## NaGaCl4 (sodium tetrachlorogallate) (space group P2_12_12_1)
r2SCAN+rVV10 results
closest Ga–Cl contact distance: 2.18 angstrom
closest Na–Cl contact distance: 2.77 angstrom

## Zn(H2PO2)2 (zinc hypophosphite) (space group Pmma)
r2SCAN+rVV10 results
closest H–P contact distance: 1.41 angstrom
closest P–O contact distance: 1.51 angstrom
closest Zn–O contact distance: 2.00 angstrom

## Rb3Mn2Br7 (space group I4/mmm)
r2SCAN+U+rVV10 results
closest Mn–Br contact distance: 2.63 angstrom
closest Rb–Br contact distance: 3.38 angstrom

## zinc-blende MgSe (space group F-43m)
r2SCAN+rVV10 results
closest Mg–Se contact distance: 2.57 angstrom